Computed values

formula; functional; remark; result
AlH(CH3)2 adsorbed on Al-terminated Al3Ti(110); r2SCAN+rVV10//rev-vdW-DF2; "the same calculation in rev-vdW-DF2 missed its lab check; some starts fell apart, so it may be short-lived"; "binding energy to the surface (negative if bound) -1.70 eV; formation energy (reference species: Al(s), CH4(g), H2(g)) 0.25 eV"
MoOBr4 adsorbed on Mo(321); RPBE//rev-vdW-DF2; "the same calculation in rev-vdW-DF2 missed its lab check; some starts fell apart, so it may be short-lived"; "binding energy to the surface (negative if bound) -4.45 eV; formation energy (reference phases: Mo(s), HBr(g), H2O(g), H2(g)) -5.40 eV"